According to GGA-PBEsol, HfVSiGe (No. 25) (lattice fixed to that of TiVSiGe) has an average nearest-neighbour interatomic distance of 2.549 angstrom and an average nearest-neighbor distance at the 12-coordinate Hf site of 2.797 angstrom. According to GGA-PBE, HfZr3O8 (No. 38) has an a of 3.617 angstrom, a b-axis lattice constant of 7.232 angstrom, a c-axis lattice parameter of 10.54 angstrom, a density of 6.986 g/cm^3, an average nearest-neighbour interatomic distance of 2.076 angstrom and a shortest Hf–X distance (X in the first shell) of 2.070 angstrom.